Simulation summary

* ordered Cd0.75Zn0.25Se0.5Te0.5 (Amm2), neutral interstitial Zn, 32 atoms per supercell: DFT-HSE06 calculated largest gap near EF 0.770 eV, calculated HOMO-LUMO energy gap ΔEHL 0.770 eV
* Li5CuO4 (C2/m): r2SCAN-L calculated largest gap near EF 2.264 eV, calculated HOMO-LUMO energy gap ΔEHL 1.145 eV